DFT results

We ran PBE on Ba2TaO3N [P4/nmm, no. 129] and found that its theoretical density is 7.39 g/cm3, its energy relative to the most stable decomposition products is 43 meV atom⁻¹ and its E_coh is 6.18 eV per atom. When potassium hexachloroplumbate [Fm-3m, no. 225] is calculated with r2SCAN+rVV10, the theoretical density is 3.29 g/cm3, the energy relative to the most stable decomposition products is 15 meV atom⁻¹ and the E_coh is 2.98 eV per atom. When Rb2NaScF6 [Fm-3m] is calculated with r²SCAN, the theoretical density is 3.72 g/cm3, the energy relative to the most stable decomposition products is -54 meV atom⁻¹ and the E_coh is 4.78 eV per atom. We ran r²SCAN on K2InBi [I41cd, no. 110] and found that its theoretical density is 4.20 g/cm3 and its E_coh is 1.98 eV per atom. When TlPb2SbTe4 [R3m] is calculated with rev-vdW-DF2, the theoretical density is 7.53 g/cm3 and the energy relative to the most stable decomposition products is 13 meV atom⁻¹. We ran PBE on SmIr4B4 [P42/n, no. 86] and found that its theoretical density is 13.65 g/cm3, its energy relative to the most stable decomposition products is -56 meV atom⁻¹ and its DOS at the Fermi level is 0.28 per eV per atom. When K2SnO2F2 [I4/mmm, no. 139] is calculated with r2SCAN+rVV10, the theoretical density is 4.12 g/cm3, the energy relative to the most stable decomposition products is 72 meV atom⁻¹ and the E_coh is 4.29 eV per atom. We ran r2SCAN+D4 on Ag4SO4 [I-4, no. 82] and found that its theoretical density is 6.40 g/cm3 and its energy relative to the most stable decomposition products is 87 meV atom⁻¹.